First-principles data

Task: estimate the r²SCAN result for magnesium peroxide (MgO₂) [No. 205].
Answer: O 2p electron count per atom (filled states) 4.7 and occupied O 2p band centre relative to the VBM -3.07 eV

Q: What does r²SCAN give for Y₅MgIn₄ [No. 123]?
A: The ε″ (interband, 3 eV) is 12 and the ε″ (interband, 5 eV) is 5.3.

Task: estimate the r²SCAN result for hilgardite-1A (Ca₂B₅O₉Cl·H₂O).
Answer: average QTAIM charge of Ca 1.67 e, average QTAIM charge of H 0.62 e, average QTAIM charge of B 2.43 e, average QTAIM charge of O -1.60 e and average QTAIM charge of Cl -0.79 e

Q: What does r²SCAN+rVV10 give for Tl₂Sn₃Cl₈ [No. 12]?
A: The formation energy relative to the convex hull is 84 meV per atom, the atomization energy per atom is 3.12 eV per atom, the volumetric mass density is 4.27 g/cc and the E_form (SOC) is -1.118 eV per atom.

Task: estimate the r²SCAN+U+rVV10 result for NaVI₄ [No. 2].
Answer: first-neighbor distance r(V–I) 2.76 Å and first-neighbor distance r(Na–I) 3.10 Å

Q: What does r²SCAN give for Mg5NiAg [P4/mmm]?
A: The Ni 3d electron count per atom (filled states) is 9.2, the occupied Ni 3d band center relative to the Fermi level is -1.54 eV, the Ag 4d electron count per atom (filled states) is 9.9 and the occupied Ag 4d band center relative to the Fermi level is -5.24 eV.

Q: What does r²SCAN+rVV10 give for Hg₄BeSe₅ [No. 82]?
A: The hole effective mass in the ab plane is 0.66 m_e and the c-axis hole mass m_h,c is 0.74 m_e.

Q: What does HSE06 give for Ba₂AlOsO₆ [No. 225]?
A: The calculated electronic band gap is 1.88 eV.